Calculations on a supported Sb_6 cluster on bare RuAl(110) (lowest flat-lying form) with PBEsol yield a shortest Sb-Sb distance within the cluster of 3.15 Å, a shortest distance to a surface Ru atom of 2.58 Å, a net Bader charge on the cluster of 0.07 e, a net Hirshfeld spin moment on the cluster of 0.0 μB and an adhesion energy against the free cluster frozen in this shape (positive if bound) of 18.52 eV.